Within SevenNet-0 (machine-learned potential), La2Sc2O4SeS (space group Amm2) (remark: doubtful: the cell and its end members may not have kept one structure) is found to have an energy of mixing from LaScO2Se and LaScO2S in the Cmcm structure of 2.340 meV/atom.